DFT results

Ag3V2SbO6 (space group C2/m)
functional: PBE+U
calculated k-mesh bandgap (can be wider than the actual bandgap, values under 0.1 eV given as 0): 0.00 eV